Calculated properties

Q: What does HSE06 on r²SCAN geometries give for an In atom (with a share of the trapped electrons; neighbours O at 2.11, 2.16, 2.16 and 2.20 Å; nearest metal Zn at 2.58 Å; 2.67 Å from the defect) at interstitial H (charge -1; as a hydroxyl; nearest metals Ga at 2.5 Å, In at 2.6 Å, In at 2.7 Å, Zn at 2.8 Å and In at 2.8 Å) in amorphous 3:1:1 indium-gallium-zinc oxide (remark: such values missed their lab check, which had only other elements; a learned potential made the glass; it may ionize in a larger cell; metals trap two of the electrons, and in HSE06 such forms are almost never as stable as charge +1; the sign means little, as η is near 1)?
A: The quadrupole coupling C_Q of ¹¹⁵In is 174 MHz and the field-gradient asymmetry η is 0.97.

Task: estimate the LAK on r²SCAN geometries result for an In atom (bonded to 5 O; 3.95 Å from the defect) at interstitial H (charge -1; as H on metal; nearest metals Zn at 1.7 Å, In at 2.1 Å, In at 2.2 Å, In at 3.0 Å and In at 3.0 Å) in amorphous In-Zn oxide (In:Zn = 2:1) (remark: such values missed their lab check, which had only other elements; a learned potential made the glass; usually not the lowest form at this charge; the sign means little, as η is near 1).
Answer: quadrupole coupling C_Q of ¹¹⁵In -233 MHz